Computed values

According to PBEsol, ordered Hf0.25Zr0.75O2 (P-42m) ((110)-plane biaxial strain: -3%, cell clamped out of plane) has a mean electron mass of 0.77 electron masses.
At the r2SCAN level, KNa2AuO2 (I4mm) shows a mean electron mass of 1.02 electron masses.
At the r2SCAN level, HfGeSi4N8 (R3m) shows a mean electron mass of 0.36 electron masses.
According to PBE, Ga4AlP5 (Cm) (+1% biaxial strain in the (001) plane) (remark: doubtful) has a mean electron mass of 0.29 electron masses.
At the GLLB-SC level, NaLiNb2O6 (R3) (+2.25% [0001]/[1-100] shear strain) shows a mean electron mass of 1.38 electron masses.
At the r2SCAN level, MgGe2ZrO5 (P3m1) (-0.75% biaxial strain in the (0001) plane) shows a mean electron mass of 0.67 electron masses.
According to LDA, SrZrO2Te (P4/mmm) has a mean electron mass of 0.27 electron masses.
According to PBE, CsRbSn2Br6 (P4/mmm) has a mean electron mass of 0.14 electron masses.
At the PBE level, a two-dimensional crystal of ordered HfS1.5Se0.5 shows a mean electron mass of 0.41 electron masses.
At the SCAN level, chalcopyrite LiInSe2 shows a mean electron mass of 0.24 electron masses.
According to r2SCAN+D3(BJ), LiCuCl2 (R-3m) (at 12 GPa) has a mean electron mass of 0.78 electron masses.
At the PBE level, ordered Mo0.5W0.5O3 (Amm2) ((001) biaxial strain, ε = +0.8%) shows a mean electron mass of 0.45 electron masses.
According to PBEsol, ordered Sn0.75Ge0.25O2 (Immm) has a mean electron mass of 0.18 electron masses.
According to PBEsol, KH2PO3Te (Cm) has a mean electron mass of 0.60 electron masses.
According to PBEsol, Cs2LiSbI6 (Fm-3m) ((001)-plane biaxial strain: +1.5%, cell clamped out of plane) has a mean electron mass of 0.34 electron masses.
According to PBE+D3(BJ), ZrCl4 (P2/c) (uniaxial strain ∥ [100]: -3%) (remark: doubtful) has a mean electron mass of 3.34 electron masses.
According to LAK, TlBiSe2 (R-3m) has a mean electron mass of 0.18 electron masses.
At the rev-vdW-DF2 level, ScGe2SbTe5 (P3m1) shows a mean electron mass of 0.26 electron masses.
According to PBEsol, rutile GeO2 (P42/mnm) (+2% biaxial strain in the (100) plane, other dimensions held) has a mean electron mass of 0.19 electron masses.
At the TASK level, In2AlPAs2 (Imm2) (+3% [010]/[001] shear strain) shows a mean electron mass of 0.12 electron masses.
At the PBE level, ScPb2BiO6 (Imm2) shows a mean electron mass of 0.66 electron masses.
At the PBEsol level, Sr2BiNbO6 (Pmm2) (in the Ba2BiNbO6 lattice) (remark: doubtful) shows a mean electron mass of 2.10 electron masses.
According to PBEsol, ZnIn2O4 (Fd-3m) (in the ZnGa2O4 lattice) has a mean electron mass of 0.23 electron masses.
According to r2SCAN+D3(BJ), ZrSnS3Se (P3m1) has a mean electron mass of 0.57 electron masses.